Simulation summary

compound & space group & system & method & ionization energy [eV] \\
\hline
orthorhombic Cs$_{2}$PdH$_{2}$ & Pnnm, no. 58 & (001) surface plane, 13.6 Å film & optB88-vdW & 3.1 \\